Simulation summary

Task: estimate the DFT-LDA result for Sr2IrRhIn4 (Amm2).
Answer: calculated VBM–CBM gap 0.0 eV

Task: estimate the r2SCAN+rVV10 result for FeCo2PdN (P4/mmm).
Answer: calculated VBM–CBM gap 0.0 eV

Task: estimate the HSE06 hybrid DFT result for NaHSe (Cc).
Answer: calculated VBM–CBM gap 3.7 eV

Task: estimate the evGW0@PBEsol result for CuScCl4 (I-4).
Answer: calculated VBM–CBM gap 5.3 eV

Task: estimate the r2SCAN meta-GGA result for CoPt3 (I4/mmm).
Answer: calculated VBM–CBM gap 0.0 eV

Task: estimate the GW (G₀W₀@HSE06) result for TiPdPtTe3Se3 (R3).
Answer: calculated VBM–CBM gap 0.7 eV

Q: What does DFT (PBEsol) give for Ti2Nb2CN3 (P4mm)?
A: The calculated VBM–CBM gap is 0.0 eV.

Q: What does CAM-B3LYP give for KNa2H3F6 (C2/m)?
A: The calculated VBM–CBM gap is 12.0 eV.

Q: What does PBEsol+SOC give for Zr4FePd (P4/mmm)?
A: The calculated VBM–CBM gap is 0.0 eV.

Q: What does HSE06 hybrid DFT give for InB3AsSb3 (P3m1)?
A: The calculated VBM–CBM gap is 0.0 eV.

Q: What does DFT (PBEsol) give for Ta2NbSi2 (P4/mbm)?
A: The calculated VBM–CBM gap is 0.0 eV.

Task: estimate the PBEsol+D3(BJ) result for BeCu2Cl4 (I-42m).
Answer: calculated VBM–CBM gap 2.2 eV